When I-4 Ti3Ge(101) on Pmc21 ScAlN2(100) [wurtzite (11-20)] is calculated with r2SCAN+rVV10 (remark: this method failed a lab check: work of separation), the interfacial work of separation is 3.12 J/m². We ran r2SCAN+rVV10 on NaCl-type PaAs (100) with a tetragonal TiSb₂ (110) overlayer and found that its interfacial work of separation is 1.41 J/m², its shortest interatomic distance across the interface is 2.82 Å and its ΔΦ (TiSb₂ relative to PaAs) is 1.34 eV. We ran r2SCAN+rVV10 on β-DyH₂ (111) with a face-centered cubic Al (111) overlayer and found that its interfacial work of separation is 1.51 J/m², its shortest interatomic distance across the interface is 2.08 Å and its ΔΦ (Al relative to DyH₂) is 1.13 eV. We ran r2SCAN+rVV10 on orthorhombic BaMgF₄ (010) with a tetragonal MnPd (001) overlayer (remark: this method failed a lab check: work of separation) and found that its interfacial work of separation is 0.54 J/m². When cubic CdS (110) with a tetragonal CdSnP₂ (110) overlayer is calculated with r2SCAN+rVV10, the interfacial work of separation is 1.31 J/m², the shortest interatomic distance across the interface is 2.49 Å and the interfacial dipole shift is -0.06 eV. We ran r2SCAN+rVV10 on cubic La (110) with an orthorhombic Y₃Ge₅ (001) overlayer and found that its interfacial work of separation is 2.46 J/m², its shortest interatomic distance across the interface is 2.80 Å and its ΔΦ (Y₃Ge₅ relative to La) is 1.48 eV. We ran r2SCAN+rVV10 on rhombohedral RbTmS₂ (101̄1) with a cubic V₃Si (110) overlayer (remark: this method failed a lab check: work of separation) and found that its interfacial work of separation is 1.34 J/m². We ran r2SCAN+rVV10 on tetragonal ThOSe (001) with a tetragonal HgCdTe₂ (001) [zincblende (100)] overlayer and found that its interfacial work of separation is 0.25 J/m², its shortest interatomic distance across the interface is 3.42 Å and its interface dipole potential step ΔV is -0.03 eV. When body-centered cubic Li (110) with a body-centered cubic Ta (110) overlayer is calculated with r2SCAN+rVV10, the interfacial work of separation is 2.04 J/m², the shortest interatomic distance across the interface is 2.84 Å and the ΔΦ (Ta relative to Li) is 1.74 eV. When cubic Sr₃SnO (110) with a hexagonal Pt₂Ge (101̄0) overlayer is calculated with r2SCAN+rVV10, the interfacial work of separation is 2.09 J/m², the shortest interatomic distance across the interface is 2.68 Å and the ΔΦ (Pt₂Ge relative to Sr₃SnO) is 3.14 eV. We ran r2SCAN+rVV10 on P4/nmm BiOCl(001) on P63/mmc WS2(0001) and found that its interfacial work of separation is 0.27 J/m², its shortest interatomic distance across the interface is 3.42 Å and its interface dipole potential step ΔV is -0.08 eV. We ran r2SCAN+rVV10 on tetragonal BaAl₂Te₄ (100) with a TiO₂ (110) [P4₂/mnm] overlayer and found that its interfacial work of separation is 0.25 J/m², its shortest interatomic distance across the interface is 2.88 Å and its interface dipole potential step ΔV is -0.24 eV. When Fm-3m TbTe(100) on Fm-3m HfO2(111) is calculated with r2SCAN+rVV10 (remark: this method failed a lab check: work of separation), the interfacial work of separation is 0.48 J/m². We ran r2SCAN+rVV10 on a film of W (110) on TaB (111) and found that its interfacial work of separation is 5.49 J/m², its metal–substrate work of adhesion Wa (not exceeding 2σ_metal) is 5.49 J/m², its wetting angle is 66 deg and its equilibrium interface separation deq is 1.88 Å. When P63/mmc Ti2AlC(0001) on P6/mmm YCu5(10-10) is calculated with r2SCAN+rVV10, the interfacial work of separation is 3.62 J/m², the shortest interatomic distance across the interface is 2.32 Å and the ΔΦ (Ti₂AlC relative to YCu₅) is 0.46 eV. We ran r2SCAN+rVV10 on a film of Rh (111) on Nb-terminated NbB₂ (0001) (remark: this method failed its lab check) and found that its interfacial work of separation is 6.14 J/m², its metal–substrate work of adhesion Wa (not exceeding 2σ_metal) is 5.34 J/m² and its wetting angle is 0 deg.